DFT results

PBEsol predicts that the Ag impurity on the (111) surface of nickel (Ni) (space group Fm-3m, no. 225) (unreconstructed (332) vicinal face, close-packed B ledges with triangular microfacets, 11.3 Å terraces, Ag(ad) in an hcp hollow on the terrace, one per 7.3 Å of ledge) has a vertical distance above the unrelaxed terrace plane of 2.05 angstrom and a closest Ag-Ni contact of 2.53 angstrom. PBEsol predicts that the W impurity on the (111) surface of copper (Cu) (space group Fm-3m, no. 225) (W substituting for a mid-terrace surface Cu atom on unreconstructed vicinal (332), close-packed B-type steps (triangular microfacet), terrace width 11.7 Å, one W per 7.6 Å of step) has a vertical distance above the unrelaxed terrace plane of -0.06 angstrom and a closest W-Cu contact of 2.51 angstrom. PBEsol gives the solute Ag on the (111) surface of Pt (space group Fm-3m) (unreconstructed, with the B step (close-packed, with a triangular microfacet), on the vicinal (332) surface with terraces 12.8 Å wide, one Ag per 8.3 Å of step, with Ag as an adatom on the terrace, in an hcp hollow) a vertical distance above the unrelaxed terrace plane of 2.16 angstrom and a closest Ag-Pt contact of 2.69 angstrom. PBEsol gives atomic chlorine adsorbed on the (111) surface of silver (Ag) (space group Fm-3m, no. 225) (unreconstructed vicinal (557) surface, close-packed A-type steps (square microfacet), terrace width 14.1 Å, one Cl per 8.6 Å of step edge, adsorbed mid-terrace and bonded to 2 terrace Ag) a vertical distance above the unrelaxed terrace plane of 2.02 angstrom and a closest Cl-Ag contact of 2.52 angstrom. PBEsol gives the Al impurity on the (0001) surface of ruthenium (Ru) (space group P6₃/mmc, no. 194) ((01-19) vicinal slab, no reconstruction, alternating A/B steps, avg. terrace width 10.5 Å, step type: B (close-packed, triangular microfacet), coverage: 1 Al per 8.1 Å of step, adatom site: terrace hcp) a vertical distance above the unrelaxed terrace plane of 1.83 angstrom and a closest Al-Ru contact of 2.47 angstrom.